First-principles data

According to RPBE, the (001) facet of orthorhombic titanium cobalt boride (TiCo2B4) (Immm) has a RPBE adsorption energy of O of 0.05 eV. According to RPBE, Nb3Te (Pm-3n) has a RPBE adsorption energy of O of -2.07 eV. According to RPBE, the (001) surface of theta-Fe4Al13 (C2/m) has a RPBE adsorption energy of O of -1.97 eV, a ΔE_CO* (RPBE) of -1.94 eV and a RPBE adsorption energy of O relative to that of CO of -0.04 eV. According to RPBE, the (0001) facet of rhombohedral Zn4Al intermetallic (R-3m) (remark: relaxed again to a volume 9% larger than its try's) has a RPBE adsorption energy of O of 0.49 eV, a ΔE_CO* (RPBE) of -0.02 eV and a RPBE adsorption energy of O relative to that of CO of 0.50 eV.